Task: estimate the PBEsol on r2SCAN+rVV10 geometries result for a freestanding (0001)-oriented α-Al2O3 (corundum structure, R-3c) film 7 cation layers thick (orientation referred to a 4.8 × 4.8 × 13.0 Å cell, 2×2 in-plane repeat, clean slab, 2 Ca replacing Al and 1 O vacancy per 78 Å² lateral cell, dopants at the surface cation layer) (remark: the same calculation in r2SCAN+rVV10 missed its lab check; includes a lasting rearrangement of the host with the dopants in the middle).
Answer: segregation energy of Ca from the film's middle, negative if favorable -1.543 eV per Ca